Computed values

formula, functional, remark, defect formation energy at the boundary minus that of the same defect in bulk TaN [eV]
diffusion of the N self-interstitial along the (10-12) twin boundary in WC-type TaN, DFT (r2SCAN), not checked against measurements, -5.20